Relaxed structures from a DFT study of an ordered monolayer of the alcohol C12H26O (R-OH → RO* + H*, R = dodecyl, H* on a surface anion) on bare α-Al2O3(1-102)

They can include metastable forms, forms that only their symmetry keeps from distorting, and reference structures, such as a clean host or a free molecule. Many lattices were held, and may come from another functional. Learned potentials proposed many of the starting structures, and made any amorphous part.

A slab (12 Al, 12 C, 26 H and 19 O atoms), relaxed in rev-vdW-DF2 with the first 10 atoms held:
69
Lattice="4.1846 -2.2544 0 2.4292 4.5089 0 0 0 42" pbc="T T F"
O 1.942 0.214 1
O 2.412 2.869 1
Al 1.066 1.7 1.405
Al 4.136 2.955 1.405
O 3.613 -1.349 1.92
O 4.373 1.151 1.92
Al 2.884 0.315 2.686
Al 6.163 1.457 2.686
O 1.775 1.754 3.135
O 3.791 3.577 3.135
O 3.472 -0.105 4.429
O 5.489 1.721 4.427
Al 5.285 -0.203 4.816
Al 4.412 3.18 4.821
O 1.23 0.343 5.544
O 2.911 2.348 5.536
Al 2.167 4.015 6.245
Al 3.032 0.644 6.263
O 2.841 -1.289 6.627
O 4.853 0.543 6.607
O 2.38 0.92 7.962
O 2.766 3.562 7.961
Al 1.272 2.343 8.301
Al 2.175 -0.997 8.377
O 3.984 -0.736 9.067
O 4.737 1.777 9.154
Al 2.416 4.294 9.668
Al 3.211 0.874 9.949
O 1.712 -0.211 10.085
O 2.179 2.452 10.212
H 1.369 2.428 10.856
H 3.703 -1.608 11.539
O 4.107 0.466 11.495
C 3.741 -0.689 12.213
H 2.7 -0.625 12.579
H 1.562 1.312 12.962
H 2.879 3.601 13.152
C 4.708 -1.01 13.341
C 0.269 -0.142 13.933
H 4.611 -0.23 14.12
H 5.814 2.016 14.206
H 2.205 -0.316 14.891
H 3.549 1.913 14.901
C 1.137 -0.449 15.152
C 3.351 2.651 15.704
H 0.932 0.294 15.949
H 2.285 2.521 15.973
H 5.29 2.458 16.648
H 4.196 0.183 16.681
C 4.223 2.334 16.917
C 3.999 0.93 17.476
H 2.931 0.806 17.741
H 4.029 3.08 17.714
H 1.748 2.993 18.433
H 0.665 0.718 18.452
C 4.865 0.612 18.695
C 4.637 -0.794 19.247
H 3.566 -0.922 19.494
H 4.663 1.355 19.492
H 2.371 1.262 20.236
H 3.717 3.501 20.216
C 1.298 1.136 20.478
C 1.062 -0.276 21.015
H 2.417 4.105 21.242
H 1.083 1.873 21.277
H 2.97 -0.486 22.053
C 1.892 -0.594 22.257
H 4.147 2.885 22.609
H 1.641 0.09 23.084

A slab (12 Al, 12 C, 26 H and 19 O atoms), relaxed in rev-vdW-DF2 with the first 10 atoms held:
69
Lattice="4.1846 -2.2544 0 2.4292 4.5089 0 0 0 42" pbc="T T F"
O 1.942 0.214 1
O 2.412 2.869 1
Al 1.066 1.7 1.405
Al 4.136 2.955 1.405
O 3.613 -1.349 1.92
O 4.373 1.151 1.92
Al 2.884 0.315 2.686
Al 6.163 1.457 2.686
O 1.775 1.754 3.135
O 3.791 3.577 3.135
O 3.475 -0.103 4.428
O 5.489 1.717 4.428
Al 5.287 -0.199 4.821
Al 4.41 3.176 4.816
O 1.232 0.344 5.538
O 2.911 2.345 5.543
Al 3.034 0.639 6.246
Al 2.173 4.015 6.264
O 2.838 -1.287 6.605
O 4.847 0.546 6.63
O 2.331 0.893 7.961
O 2.762 3.61 7.962
Al 2.135 -1.032 8.301
Al 5.462 0.139 8.376
O 3.939 -0.7 9.108
O 4.694 1.8 9.116
Al 3.132 0.989 9.669
Al 6.451 2.032 9.963
O 2.184 2.431 10.103
O 1.72 -0.232 10.189
H 2.108 -0.949 10.817
H 3.945 0.223 11.545
O 5.763 2.709 11.508
C 3.883 -0.704 12.206
H 0.761 1.384 12.468
H 1.976 -0.41 13.14
H 3.152 1.805 13.159
C 3.044 -0.338 13.421
C 3.344 1.061 13.958
H 3.203 -1.1 14.208
H 4.421 1.152 14.197
H 1.432 1.29 14.944
H 2.545 3.553 14.906
C 2.506 1.41 15.188
C 2.745 2.823 15.716
H 2.71 0.678 15.995
H 3.815 2.946 15.974
H 3.693 -1.451 16.685
H 5.002 0.794 16.674
C 1.887 3.163 16.935
C 6.314 2.313 17.484
H 0.769 0.173 17.746
H 2.079 2.42 17.735
H 4.384 2.527 18.443
H 3.056 0.285 18.452
C 5.453 2.646 18.703
C 3.264 -0.457 19.249
H 4.338 -0.337 19.492
H 5.65 1.904 19.503
H 1.351 -0.239 20.244
H 2.453 2.021 20.213
C 2.426 -0.121 20.483
C 2.675 1.291 21.014
H 3.751 1.411 21.237
H 2.639 -0.857 21.283
H 4.957 -0.737 22.057
C 1.852 1.62 22.257
H 2.033 2.651 22.603
H 2.101 0.939 23.087

A slab (12 Al, 12 C, 26 H and 19 O atoms), relaxed in rev-vdW-DF2 with the first 10 atoms held:
69
Lattice="4.1846 -2.2544 0 2.4292 4.5089 0 0 0 42" pbc="T T F"
O 1.942 0.214 1
O 2.412 2.869 1
Al 1.066 1.7 1.405
Al 4.136 2.955 1.405
O 3.613 -1.349 1.92
O 4.373 1.151 1.92
Al 2.884 0.315 2.686
Al 6.163 1.457 2.686
O 1.775 1.754 3.135
O 3.791 3.577 3.135
O 3.475 -0.104 4.428
O 5.488 1.717 4.428
Al 5.288 -0.199 4.821
Al 4.409 3.175 4.816
O 1.231 0.343 5.536
O 2.91 2.345 5.543
Al 3.034 0.636 6.243
Al 2.173 4.015 6.265
O 2.838 -1.287 6.609
O 4.846 0.546 6.629
O 2.326 0.893 7.954
O 2.762 3.612 7.964
Al 2.134 -1.033 8.308
Al 5.46 0.141 8.373
O 3.942 -0.692 9.117
O 4.694 1.799 9.116
Al 3.128 0.989 9.648
Al 6.45 2.023 9.971
O 2.185 2.424 10.097
O 1.73 -0.235 10.193
H 2.171 -0.908 10.855
O 5.726 2.68 11.497
H 0.93 1.316 12.043
H 3.419 0.868 12.159
C 4.121 -1.172 12.469
C 3.508 0.122 12.983
H 4.278 -1.856 13.329
H 2.481 -0.067 13.345
H 5.351 1.002 13.658
H 3.549 2.742 13.929
C 4.364 0.746 14.081
C 3.739 1.985 14.716
H 4.549 -0.008 14.871
H 2.748 1.727 15.135
H 3.166 -1.642 15.386
H 1.342 0.072 15.758
C 4.614 2.587 15.813
C 1.573 -0.709 16.51
H 4.833 1.809 16.572
H 3.031 3.519 16.961
H 3.451 0.164 17.123
C 2.489 -0.128 17.584
H 1.649 1.869 17.607
H 2.74 -0.922 18.315
C 1.902 1.069 18.33
H 0.946 0.778 18.805
H 3.804 1.916 18.909
C 2.853 1.619 19.391
H 2.038 3.623 19.485
H 3.118 0.807 20.097
C 2.294 2.801 20.182
H 5.528 0.253 20.664
H 1.778 -0.889 20.752
C 3.267 3.313 21.244
H 4.171 -1.449 21.424
H 3.538 2.476 21.915
C 0.283 -0.037 22.071
H 6.003 1.908 22.637
H 1.026 0.339 22.793

A slab (36 Al, 24 C, 52 H and 56 O atoms), relaxed in rev-vdW-DF2 with the first 30 atoms held:
168
Lattice="-5.94 9.0178 0 -6.6137 -2.2544 0 0 0 42" pbc="T T F"
O -4.201 0.615 1
O -2.243 2.468 1
O -8.386 2.869 1
O -6.427 4.723 1
O -10.612 6.977 1
O -5.957 7.378 1
Al -5.548 -0.554 1.405
Al -2.478 0.701 1.405
Al -6.662 2.955 1.405
Al -3.119 3.955 1.405
Al -10.847 5.209 1.405
Al -7.303 6.209 1.405
O -7.185 -1.349 1.92
O -6.425 1.151 1.92
O -4.756 3.16 1.92
O -8.941 5.415 1.92
O -3.996 5.66 1.92
O -8.181 7.914 1.92
Al -7.914 0.315 2.686
Al -4.635 1.457 2.686
Al -8.82 3.712 2.686
Al -5.485 4.824 2.686
Al -9.669 7.078 2.686
Al -6.391 8.221 2.686
O -4.839 -0.501 3.135
O -2.823 1.323 3.135
O -9.023 1.754 3.135
O -7.008 3.577 3.135
O -11.192 5.831 3.135
O -6.594 6.263 3.135
O -7.322 -0.098 4.429
O -5.309 1.719 4.435
O -9.494 3.976 4.428
O -4.898 4.402 4.426
O -9.078 6.657 4.432
O -7.067 8.482 4.424
Al -5.508 -0.21 4.82
Al -2.202 0.921 4.813
Al -6.387 3.185 4.822
Al -3.087 4.315 4.813
Al -10.573 5.437 4.821
Al -7.267 6.567 4.822
O -3.701 0.093 5.543
O -7.889 2.355 5.546
O -2.947 2.605 5.542
O -7.141 4.852 5.536
O -5.457 6.854 5.523
O -11.322 7.105 5.536
Al -7.769 0.655 6.244
Al -4.447 1.767 6.242
Al -8.631 4.033 6.253
Al -5.351 5.16 6.254
Al -9.504 7.387 6.259
Al -6.192 8.503 6.257
O -5.954 0.55 6.633
O -1.328 0.975 6.593
O -5.52 3.225 6.633
O -3.528 5.056 6.598
O -9.721 5.478 6.641
O -7.694 7.309 6.639
O -4.265 -1.328 7.932
O -3.8 1.351 7.938
O -5.986 5.417 7.946
O -5.621 8.127 7.947
O -8.477 0.926 7.985
O -8.036 3.574 7.962
Al -5.372 0.076 8.342
Al -1.97 1.152 8.283
Al -9.608 2.406 8.302
Al -6.185 3.575 8.38
Al -10.476 5.744 8.399
Al -7.003 6.899 8.43
O -6.884 -0.68 9.106
O -6.09 1.814 9.117
O -10.233 4.034 9.125
O -8.582 6.09 9.139
O -1.919 -0.453 9.176
O -4.374 3.75 9.153
Al -4.241 1.974 9.638
Al -7.642 0.972 9.654
Al -8.387 4.337 9.655
Al -9.464 7.738 9.672
O -4.436 0.225 10.092
O -6.67 4.28 10.098
Al -5.218 5.438 10.054
O -10.815 6.584 10.121
O -6.164 6.958 10.146
Al -6.014 8.787 10.077
O -2.477 2.068 10.242
O -8.625 2.443 10.201
H -2.059 1.361 10.873
H -9.442 2.422 10.854
H -6.369 0.781 11.36
H -9.275 5.097 11.485
O -4.194 5.089 11.521
O -0.848 0.497 11.554
H -8.01 0.712 12.177
C -6.93 0.521 12.29
H -4.875 6.846 12.414
H -5.676 -1.241 12.514
C -6.753 -0.982 12.522
H -4.613 2.244 12.527
H -8.502 3.838 12.534
C -9.333 4.564 12.465
C -4.065 6.099 12.523
H -7.441 6.617 12.686
H -6.971 2.406 13.312
H -9.908 6.451 13.34
C -6.433 1.445 13.405
H -7.152 -1.214 13.527
C -4.94 1.774 13.477
C -9.187 5.636 13.544
H -4.18 5.638 13.523
H -4.329 0.861 13.611
C -7.776 6.214 13.662
H -2.937 3.736 13.846
H -7.07 5.395 13.912
H -5.784 8.084 14.1
H -6.755 1.015 14.373
H -8.303 8.174 14.395
H -5.381 3.631 14.458
H -9.485 5.204 14.519
C -4.708 2.765 14.621
C -7.698 7.307 14.729
C -3.287 3.296 14.8
H -2.593 2.463 15.033
C -6.279 7.781 15.04
H -8.14 3.199 15.161
H -5.116 -1.411 15.265
H -5.683 6.934 15.433
H -5.044 2.302 15.57
H -0.982 0.723 15.687
H -3.977 5.141 15.684
H -8.175 6.946 15.662
C -3.232 4.352 15.911
C -0.301 -0.078 16.037
C -8.482 2.756 16.115
C -5.519 -1.743 16.242
H -3.69 0.343 16.432
H -7.732 1.985 16.38
H -6.763 4.901 16.433
H -10.772 6.481 16.597
H -6.175 0.221 16.87
H -3.565 3.896 16.862
H -9.236 4.616 16.924
H -6.652 8.608 17.009
C -5.486 -0.572 17.224
C -8.491 3.841 17.193
C -4.09 0.019 17.413
C -7.128 4.502 17.4
H -2.176 2.055 17.657
H -6.392 3.732 17.707
H -3.404 -0.775 17.768
H -5.33 6.634 17.754
H -4.699 2.003 18.02
H -7.844 6.414 18.101
H -5.883 -0.9 18.204
H -8.839 3.407 18.151
C -4.044 1.193 18.392
C -7.144 5.626 18.437
C -2.628 1.728 18.608
C -5.764 6.236 18.686
H -1.974 0.946 19.029
H -5.062 5.482 19.079
H -2.615 2.586 19.299
H -4.474 0.877 19.36
H -7.556 5.236 19.386
H -5.809 7.062 19.413

A slab (36 Al, 24 C, 52 H and 56 O atoms), relaxed in rev-vdW-DF2 with the first 30 atoms held:
168
Lattice="12.5537 -6.7633 0 2.4292 4.5089 0 0 0 42" pbc="T T F"
O 10.311 -4.295 1
O 6.126 -2.041 1
O 10.781 -1.64 1
O 1.942 0.214 1
O 6.597 0.615 1
O 2.412 2.869 1
Al 9.435 -2.809 1.405
Al 12.505 -1.554 1.405
Al 5.251 -0.554 1.405
Al 8.32 0.701 1.405
Al 1.066 1.7 1.405
Al 4.136 2.955 1.405
O 11.982 -5.858 1.92
O 7.798 -3.603 1.92
O 12.742 -3.358 1.92
O 3.613 -1.349 1.92
O 8.558 -1.104 1.92
O 4.373 1.151 1.92
Al 11.253 -4.194 2.686
Al 14.532 -3.052 2.686
Al 7.069 -1.94 2.686
Al 10.348 -0.797 2.686
Al 2.884 0.315 2.686
Al 6.163 1.457 2.686
O 10.144 -2.755 3.135
O 12.16 -0.932 3.135
O 5.96 -0.501 3.135
O 7.975 1.322 3.135
O 1.775 1.754 3.135
O 3.791 3.577 3.135
O 11.845 -4.61 4.423
O 13.859 -2.79 4.424
O 7.66 -2.351 4.427
O 9.673 -0.535 4.426
O 3.474 -0.116 4.436
O 5.485 1.716 4.439
Al 13.658 -4.71 4.824
Al 9.477 -2.451 4.818
Al 12.787 -1.329 4.814
Al 5.281 -0.203 4.819
Al 8.597 0.922 4.812
Al 4.398 3.179 4.824
O 9.604 -4.157 5.532
O 11.281 -2.158 5.54
O 5.418 -1.91 5.544
O 7.096 0.098 5.546
O 1.23 0.339 5.535
O 2.91 2.335 5.533
Al 11.407 -3.867 6.249
Al 7.226 -1.606 6.232
Al 10.563 -0.498 6.258
Al 3.022 0.632 6.262
Al 6.34 1.769 6.253
Al 2.165 4.015 6.258
O 11.204 -5.787 6.6
O 13.213 -3.959 6.621
O 7.043 -3.537 6.588
O 9.033 -1.695 6.631
O 4.85 0.532 6.642
O 2.832 -1.292 6.655
O 2.363 0.918 7.947
O 6.984 1.343 7.947
O 2.74 3.612 7.934
O 10.695 -3.595 7.955
O 6.516 -1.363 7.966
O 11.142 -0.878 7.966
Al 10.532 -5.533 8.317
Al 6.395 -3.305 8.27
Al 13.84 -4.338 8.389
Al 9.662 -2.1 8.374
Al 2.063 -1.005 8.398
Al 5.407 0.088 8.368
O 12.304 -5.166 9.102
O 8.122 -2.941 9.112
O 13.07 -2.681 9.13
O 8.882 -0.443 9.111
O 3.967 -0.755 9.184
O 4.701 1.756 9.154
Al 11.513 -3.497 9.66
Al 7.328 -1.26 9.675
Al 3.046 0.974 9.702
Al 6.537 1.967 9.655
Al 10.665 -0.223 9.975
Al 2.349 4.311 10.017
O 10.546 -2.063 10.1
O 1.732 -0.214 10.111
O 6.389 0.196 10.112
O 2.178 2.46 10.106
O 10.106 -4.716 10.213
O 5.887 -2.459 10.216
H 6.287 -3.203 10.819
H 10.564 -5.398 10.86
O 11.691 -6.287 11.506
O 9.908 0.473 11.487
H 8.153 -2.034 11.559
H 12.364 -3.565 11.857
C 8.033 -2.96 12.212
H 0.967 1.105 12.304
C 12.438 -5.631 12.533
H 9.077 -3.166 12.517
C 11.994 -4.183 12.709
H 10.89 -4.142 12.708
H 6.12 -2.481 13.06
H 7.575 -0.457 13.331
C 7.168 -2.579 13.402
H 12.206 -1.47 13.416
H 12.287 -6.169 13.49
C 12.514 -3.535 13.99
H 13.617 -3.477 13.954
H 7.184 -3.413 14.126
C 7.615 -1.28 14.069
H 10.821 -2.208 14.22
C 11.927 -2.147 14.245
H 8.678 -1.363 14.369
H 12.265 -4.193 14.845
H 5.709 -0.832 14.99
H 9.653 -3.976 15.099
C 6.77 -0.925 15.292
H 7.139 1.208 15.286
C 12.37 -1.562 15.585
H 13.476 -1.511 15.614
C 9.367 -4.689 15.897
H 10.689 -0.228 15.88
H 6.807 -1.762 16.014
C 7.213 0.359 15.99
H 8.287 0.275 16.255
H 12.083 -2.26 16.395
H 9.541 -2.05 16.851
H 5.341 0.77 17.001
C 9.833 -4.161 17.253
H 10.94 -4.118 17.263
H 4.34 -1.705 17.314
C 6.414 0.668 17.256
H 8.168 -2.832 17.645
C 9.275 -2.79 17.631
H 6.481 -0.194 17.945
H 9.556 -4.892 18.038
C 6.887 1.928 17.979
H 5.546 -2.667 18.178
H 9.501 -0.187 18.658
C 9.783 -2.31 18.991
H 10.89 -2.271 18.97
H 5.074 2.277 19.113
C 6.162 2.181 19.3
H 8.134 -0.981 19.447
C 9.241 -0.948 19.421
H 4.046 -0.19 19.423
H 9.524 -3.063 19.759
H 6.278 1.294 19.95
C 4.237 -1.09 20.038
H 5.337 -1.157 20.142
H 7.048 -2.869 20.48
C 9.765 -0.501 20.786
H 10.87 -0.475 20.757
C 6.798 -3.647 21.22
H 2.522 -0.809 21.334
H 8.129 0.84 21.318
C 3.622 -0.9 21.424
H 9.499 -1.263 21.542
H 3.995 1.223 21.555
H 3.802 -1.807 22.033
H 7.214 -3.333 22.19
H 5.273 0.22 22.246
C 4.173 0.318 22.163
H 2.475 0.631 23.495
C 3.569 0.506 23.553
H 3.981 1.393 24.058
H 3.768 -0.368 24.194

A slab (36 Al, 24 C, 52 H and 56 O atoms), relaxed in rev-vdW-DF2 with the first 30 atoms held:
168
Lattice="-5.94 9.0178 0 -6.6137 -2.2544 0 0 0 42" pbc="T T F"
O -4.201 0.615 1
O -2.243 2.468 1
O -8.386 2.869 1
O -6.427 4.723 1
O -10.612 6.977 1
O -5.957 7.378 1
Al -5.548 -0.554 1.405
Al -2.478 0.701 1.405
Al -6.662 2.955 1.405
Al -3.119 3.955 1.405
Al -10.847 5.209 1.405
Al -7.303 6.209 1.405
O -7.185 -1.349 1.92
O -6.425 1.151 1.92
O -4.756 3.16 1.92
O -8.941 5.415 1.92
O -3.996 5.66 1.92
O -8.181 7.914 1.92
Al -7.914 0.315 2.686
Al -4.635 1.457 2.686
Al -8.82 3.712 2.686
Al -5.485 4.824 2.686
Al -9.669 7.078 2.686
Al -6.391 8.221 2.686
O -4.839 -0.501 3.135
O -2.823 1.323 3.135
O -9.023 1.754 3.135
O -7.008 3.577 3.135
O -11.192 5.831 3.135
O -6.594 6.263 3.135
O -7.321 -0.097 4.429
O -5.309 1.719 4.435
O -9.494 3.976 4.427
O -4.898 4.401 4.426
O -9.079 6.657 4.431
O -7.067 8.483 4.424
Al -5.506 -0.209 4.821
Al -2.202 0.921 4.813
Al -6.388 3.183 4.823
Al -3.088 4.315 4.814
Al -10.573 5.436 4.821
Al -7.268 6.566 4.823
O -3.701 0.094 5.546
O -7.889 2.355 5.545
O -2.948 2.605 5.542
O -7.142 4.85 5.534
O -5.457 6.854 5.522
O -11.322 7.105 5.535
Al -7.767 0.656 6.241
Al -4.447 1.768 6.245
Al -8.631 4.032 6.255
Al -5.352 5.158 6.251
Al -9.506 7.387 6.261
Al -6.192 8.504 6.254
O -5.953 0.552 6.638
O -1.328 0.976 6.589
O -5.521 3.224 6.635
O -3.528 5.056 6.596
O -9.722 5.477 6.642
O -7.695 7.304 6.632
O -4.268 -1.328 7.932
O -3.801 1.36 7.944
O -5.988 5.413 7.938
O -5.623 8.128 7.946
O -8.48 0.929 7.979
O -8.036 3.571 7.966
Al -1.975 1.152 8.275
Al -9.613 2.41 8.301
Al -5.367 0.084 8.351
Al -6.181 3.574 8.387
Al -10.477 5.743 8.402
Al -7.009 6.888 8.42
O -6.887 -0.679 9.105
O -1.925 -0.46 9.14
O -6.088 1.809 9.14
O -10.232 4.033 9.125
O -8.59 6.087 9.141
O -4.371 3.752 9.159
Al -7.654 0.974 9.639
Al -4.222 1.979 9.66
Al -8.386 4.335 9.662
Al -9.463 7.733 9.672
Al -6.037 8.779 10.034
O -4.417 0.225 10.09
O -6.666 4.285 10.095
Al -5.217 5.441 10.062
O -10.834 6.59 10.119
O -6.171 6.953 10.13
O -8.612 2.445 10.218
O -2.46 2.09 10.276
H -2.009 1.354 10.901
H -9.431 2.424 10.868
H -6.158 0.382 11.51
O -0.983 0.436 11.49
H -9.159 5.104 11.528
O -4.186 5.125 11.524
H -4.813 6.941 12.339
C -6.534 0.171 12.534
H -4.607 2.279 12.538
C -10.662 3.903 12.504
C -9.28 4.549 12.493
C -6.882 -1.319 12.616
H -8.489 3.779 12.562
H -5.934 -1.883 12.715
H -7.42 0.8 12.747
H -7.362 6.619 12.825
H -4.531 -0.161 13.21
H -9.803 6.419 13.445
C -5.387 0.482 13.496
H -0.858 0.744 13.533
C -4.901 1.927 13.549
H -4.232 5.731 13.507
C -9.104 5.577 13.611
H -2.829 3.845 13.68
C -7.68 6.114 13.759
H -5.717 2.602 13.871
H -6.983 5.263 13.897
H -2.902 1.376 14.139
H -5.673 7.938 14.34
H -5.677 0.167 14.518
C -3.708 2.047 14.498
H -9.414 5.108 14.564
C -3.151 3.456 14.666
H -8.191 7.968 14.745
H -7.674 3.06 14.894
C -7.563 7.076 14.942
H -3.959 4.131 15.011
H -7.796 0.58 15.316
C -6.136 7.524 15.252
H -4.003 1.656 15.492
H -5.525 6.643 15.525
C -8.603 1.259 15.656
H -10.871 7.288 15.701
H -7.996 6.6 15.844
C -8.031 2.659 15.863
H -0.79 0.394 16.124
H -5.972 4.501 16.132
H -8.838 3.341 16.195
C -6.064 8.561 16.373
H -6.084 2.012 16.546
H -2.326 3.112 16.632
C -11.267 6.835 16.631
C -6.891 2.694 16.88
H -10.591 5.991 16.866
H -3.516 -0.1 17.045
C -6.309 4.089 17.103
H -6.474 8.125 17.305
H -4.177 5.919 17.359
H -5.973 -0.33 17.543
H -7.108 4.77 17.46
H -4.353 3.423 17.729
C -5.265 -1.155 17.76
H -7.252 2.286 17.846
C -3.869 -0.573 17.982
C -5.143 4.107 18.092
H -9.095 7.624 18.191
C -4.553 5.5 18.307
H -2.09 1.568 18.381
H -5.624 -1.62 18.699
H -5.311 6.199 18.697
H -4.552 1.249 18.918
H -3.713 5.48 19.02
C -3.814 0.45 19.117
H -5.482 3.692 19.06
C -2.428 1.067 19.303
H -1.68 0.295 19.547
H -4.137 -0.033 20.058
H -2.418 1.812 20.114
